PBE run on Al2As6Ga3In (P3m1, no. 156), gallium-site lead (Pb_Ga) (site 1 of 3), substitution level 1/12 finished: theoretical energy gap between occupied and unoccupied states = 0.000 eV
r2SCAN run on WMo2CrN4 (P-3m1), (11-20) surface, 7.0 Å film (remark: doubtful) finished: work function = 4.31 eV
PBEsol run on Ru2Co3Rh (P3m1) finished: volume per atom = 12.0 Å³/atom
LDA run on Cl4K2Pd (P4/mmm, no. 123), palladium-site bismuth (Bi_Pd), substitution level 1/4 finished: ΔE_sub = -0.35 eV
PBE run on AuCu3Sn4 (P-3m1, no. 164) finished: DOS within ~0.4 eV of EF = 0.306 states/eV per atom
r2SCAN+SOC run on Cu2Si2Th (P4/nmm, no. 129) finished: DOS within ~0.2 eV of EF = 0.250 states/eV per atom
HSE06@PBE run on BaNCSCl (P21/m), (010) surface, 11.4 Å film finished: electron affinity (EA) = 1.12 eV
PBEsol run on CaHf2O6Pb (Pmm2, no. 25) finished: theoretical bandgap = 3.22 eV
WC run on AgW2 (Fmmm, no. 69) finished: DOS within ~0.2 eV of EF = 0.708 states/eV per atom, average band velocity magnitude at EF = 5.063 10⁵ m/s
PBEsol run on BiIn2Sb, bismuth-site tin (Sn_Bi) (site 2 of 3) in a sheet, substitution level 1/6 (remark: doubtful) finished: DOS within ~0.4 eV of EF = 0.351 states/eV per atom
PBEsol run on NiRuSi4 (P4/mmm, no. 123) finished: volume per atom = 13.9 Å³/atom
WC run on AlLiO2 (P41212, no. 92), (001) facet, t_film = 6.3 Å finished: ionization energy = 6.34 eV
PET-OMat-S (machine-learned potential) run on AsIn2P (R-3m, no. 166) finished: C44 = 37.73 GPa, Poisson's ratio from the Hill-averaged bulk and shear moduli = 0.298, polycrystalline longitudinal elastic wave velocity vl = 3.950 km/s, transverse sound velocity vt of the polycrystalline aggregate = 2.119 km/s, elastic Debye temperature θD = 249.6 K
PBE+D3 run on Al3GaN4 (P3m1, no. 156), (11-20) facet, t_film = 6.3 Å finished: electron affinity (EA) = 3.38 eV
PBE run on HfS4V (P2/m, no. 10) finished: magnetization M = 0.17 μB per atom
HSE06 run on CdMg3O4 (Pm-3m, no. 221) finished: theoretical bandgap = 2.62 eV